Formula, Space group, Case, Theory, Remark, Isotropic part of the ¹³⁹La hyperfine tensor [MHz], Lanthanum-139 axial hyperfine parameter b (with A∥ = a + 2b) [MHz]
A-type La2O3, -, "substitutional Ge on the La site next to a H interstitial (Ge_La–H_i), charge +1, spin 1/2, about Cs symmetry, nucleus: La with 7 O at 2.33 to 2.75 Å and 1 H at 2.88 Å, 4.03 Å from the atom with the most spin, mean of 2 alike", r²SCAN on HSE06 geometries, this charge is never the stable one; the isotropic part lacks core polarization, 13.8, 1.45
monoclinic HfO2, #14, "substitutional La on the Hf site next to substitutional W on the Hf site (La_Hf–W_Hf), charge -1, spin 1, about C1 symmetry, nucleus: La with 7 O at 2.24 to 2.45 Å, part of the defect, 3.36 Å from the atom with the most spin", PBEsol on HSE06 geometries, hardly checked against measurements for such a metal; the isotropic part lacks core polarization, 6.20, 0.70